Simulation summary

- InI, 2D slab, in-plane uniaxial ε = -0.5%, ⊥ shortest lattice translation: GGA-PBE E_vac − E_VBM 4.86 eV
- Sb2Te3, sheet: LDA E_vac − E_VBM 5.18 eV
- Sn₂GeSe₆, 2D slab, in-plane strain: +1.5%, biaxial: GGA-PBEsol E_vac − E_VBM 5.98 eV
- Sn₂SeTe, 2D slab, in-plane strain: +3%, biaxial: GGA-PBE E_vac − E_VBM 4.50 eV
- Li₄OI₂, 2D slab: LDA E_vac − E_VBM 6.39 eV
- GeSnSe₄, 2D slab, in-plane strain: +1.6%, biaxial: GGA-PBE E_vac − E_VBM 5.96 eV
- Hf₂TiS₆, 2D slab: HSE E_vac − E_VBM 6.63 eV
- W2SeTe3, sheet, +3% uniaxial strain in its plane, at right angles to a shortest lattice vector, other dimensions held: HSE06@PBE (remark: doubtful) E_vac − E_VBM 4.82 eV
- ZnH₂O₂, 2D slab: HSE E_vac − E_VBM 5.01 eV
- WMoS₄, 2D slab, in-plane uniaxial ε = +6%, ⊥ shortest lattice translation: GGA-PBE E_vac − E_VBM 5.74 eV
- ZrS₂, 2D slab: GGA-PBEsol E_vac − E_VBM 6.37 eV
- WTe₂, 2D slab, in-plane strain: +2%, biaxial: GGA-PBEsol E_vac − E_VBM 4.84 eV
- PbZnTe₂, 2D slab, in-plane strain: +1%, biaxial: GGA-PBE E_vac − E_VBM 5.48 eV
- Bi₃SbSe₆, 2D slab: GGA-PBEsol E_vac − E_VBM 5.76 eV
- ZrSSe, 2D slab: HSE06@PBE (remark: doubtful) E_vac − E_VBM 6.23 eV
- IrBr₃, 2D slab: GGA-PBE E_vac − E_VBM 5.65 eV
- Pt₃Se₄S₂, 2D slab: SCAN E_vac − E_VBM 6.19 eV
- CrOBr, sheet, +3% biaxial strain in its plane: r²SCAN E_vac − E_VBM 6.18 eV
- HfSSe, sheet, on the lattice of PtSSe: GGA-PBE E_vac − E_VBM 5.67 eV
- InSe, 2D slab, in-plane strain: +2%, biaxial: PBE0@PBE E_vac − E_VBM 6.65 eV
- Mo3S4Te2, sheet, -1.6% uniaxial strain along a shortest lattice vector: PBE0@PBE (remark: doubtful) E_vac − E_VBM 5.42 eV
- Al₄TeSeS₂, 2D slab: r²SCAN+D3(BJ) (remark: doubtful) E_vac − E_VBM 5.60 eV
- WMoSe4, sheet, +2.4% uniaxial strain along a shortest lattice vector: PW91 E_vac − E_VBM 5.32 eV
- TlGaTe₂, 2D slab, in-plane uniaxial ε = +1.5%, ⊥ shortest lattice translation, other dimensions kept constant: GGA-PBEsol (remark: doubtful) E_vac − E_VBM 4.79 eV
- SnSb₂S₂Te₂, 2D slab, in-plane strain: +2%, biaxial: HSE06@PBE (remark: doubtful) E_vac − E_VBM 5.38 eV
- NiI2, sheet: r²SCAN E_vac − E_VBM 5.87 eV
- Pb₂SSe, 2D slab: WC (remark: doubtful) E_vac − E_VBM 4.49 eV
- BiCl3, sheet: LDA E_vac − E_VBM 7.89 eV
- CuBr, 2D slab, in the unit cell of CuI: SCAN E_vac − E_VBM 5.43 eV
- GeI₂, 2D slab: GGA-PBE E_vac − E_VBM 5.98 eV
- GeP, 2D slab, in-plane strain: +2.25%, biaxial: HSE E_vac − E_VBM 6.08 eV
- FeCl₃, 2D slab: HSE (remark: not the ground state) E_vac − E_VBM 8.73 eV